DFT results

r2SCAN+D3(BJ) predicts that orthorhombic LiBi₃O₄At₂ [Amm2, no. 38] has a CBM effective mass of 0.42 m_e. HISS gives the (112̄0) facet of rhombohedral SnSi₈C [R3m, no. 160] (slab thickness = 3.8 Å) an E_vac − E_CBM of 4.34 eV. r2SCANh predicts that neutral V_{As} (site 2 of 3) in monoclinic Ga₂Al₄As₃Sb₃ [Pm, no. 6] (24-atom supercell) has a calculated occupied-unoccupied gap of 0.000 eV. LDA gives the (110) facet of tetragonal Zr₅Ti₄Ir₄ [I4/m, no. 87] (slab thickness = 22.4 Å) a D(E) averaged from about 0.2 eV below to about 0.2 eV above EF of 1.073 states/eV per atom. PET-OMAD-S (machine-learned potential) predicts that tetragonal CaRuP [P4/nmm, no. 129] has a ΔHf of -0.90 eV/atom. r2SCAN predicts that a (110) film of Rh5CoAl4 (about 8 Å thick, with Cu for the outermost Al) has a workfunction of 4.82 eV. HSE06 gives Sn_{Ti} in B11 TiAg [P4/nmm, no. 129] (1-in-16 replacement) a ΔE_sub of 0.01 eV. r2SCAN predicts that a neutral Te vacancy (5-fold site) in Nb2Te3 [P21/m] (30-atom cell) has an average nearest-neighbor outward relaxation at the defect site of 0.203 angstrom and a largest atomic shift in the host crystal of 0.306 angstrom. PBEsol predicts that S_{Se} (site 4 of 4) in triclinic Mo₂RuSe₄ [P1̄, no. 2] (1-in-16 replacement) has a ΔE_sub of -0.37 eV. PET-MAD-S 1.6 (machine-learned potential) gives tetragonal Sn₂PbCdS₄ [P4/mmm, no. 123] a Hill shear modulus of 26.96 GPa, a polycrystalline Young's modulus (Hill) of 70.08 GPa, a max. Γ phonon freq. (computed cell) of 148.7 cm⁻¹, a VRH Poisson's ratio of 0.300, an isotropic aggregate VP of 4.005 km s⁻¹ and a S-wave velocity of the polycrystalline material of 2.142 km s⁻¹. HSE06 gives the (110) surface of Ti2MoCu [P4/mmm] (6.7 Å film) a workfunction of 4.39 eV. r2SCAN predicts that a neutral H interstitial in Pt7Ag [Fm-3m] (32-atom cell, Pt-rich) has a formation enthalpy of 0.53 eV. r2SCAN gives Ni substituting for Ir (next to 6 Al, 2 Ir and 3 Ta) in TaIrAl [P-62m] (1 in 9) a D(E) averaged from about 0.4 eV below to about 0.4 eV above EF of 0.445 states/eV per atom. PBEsol gives the (112̄0) facet of ε′-iron monohydride (slab thickness = 6.5 Å) a D(E) averaged from about 0.2 eV below to about 0.2 eV above EF of 0.618 states/eV per atom, a spin polarisation in the vicinity of the Fermi level of -47.17 % and a maximum site-projected spin moment of 2.488 μB. revTPSS predicts that neutral V_{Pd} in tetragonal Ca₄PdAg [P4/mmm, no. 123] (24-atom supercell) has a D(E) averaged from about 0.4 eV below to about 0.4 eV above EF of 0.662 states/eV per atom. PBEsol+D3(BJ) gives Te substituting for Cu in orthorhombic CuGeO3 [Pmma] (1 in 8) (remark: not the ground state; doubtful: the moment doesn't fit the electron count, so bands are partly filled on this k-mesh) a total spin moment ms of the cell of 1.254 μB and a maximum site-projected spin moment of 0.546 μB. PBEsol gives orthorhombic Cs₂Fe₄Sb₃P [Amm2, no. 38] a density of 6.284 g/cm3, an average nearest-neighbor distance ⟨dNN⟩ of 2.560 angstrom, a cell length a of 5.372 angstrom, a lattice parameter b of 5.374 angstrom, a unit-cell parameter c of 16.21 angstrom and a mean nearest-neighbour (NN) distance of phosphorus for a coordination number of 4 of 2.186 angstrom. r2SCAN gives neutral V_{Mg} in orthorhombic MgFeAlO₄ [Imma, no. 74] (28-atom supercell) a total spin moment ms of the cell of 0.000 μB and a maximum site-projected spin moment of 4.021 μB. LDA predicts that Pt_{Mo} in orthorhombic TiMoSi [Pnma, no. 62] (1-in-8 replacement) (remark: doubtful: it includes the strain energy of another functional's geometry) has a ΔE_sub of -0.23 eV. HISS predicts that the (010) surface of SnGeSeTe [R3m] (8.3 Å film) has a calculated band-gap energy of 1.13 eV. HISS+SOC predicts that a thin (101)-oriented layer of RhAu₄ (approx. thickness: 10 Å, orientation: {531} (parent cubic basis), substitution: Pt for outermost Au) has a calculated band-gap energy of 0.00 eV. HSE06 gives the (101̄0) facet of hexagonal Ti₃Co₂Cu₃ [P6̄2m, no. 189] (slab thickness = 16.8 Å) a workfunction of 3.90 eV. r2SCAN predicts that neutral Inᵢ in trigonal Au₃In₄Sb₂ [P3m1, no. 156] (36-atom supercell) (remark: doubtful: the cell, or its vacuum, may be too small for this result) has a largest atomic shift in the host crystal of 0.738 angstrom. HISS gives As_{Sb} (3-fold site) in kagome potassium vanadium antimonide (1-in-15 replacement) a D(E) averaged from about 0.4 eV below to about 0.4 eV above EF of 0.412 states/eV per atom.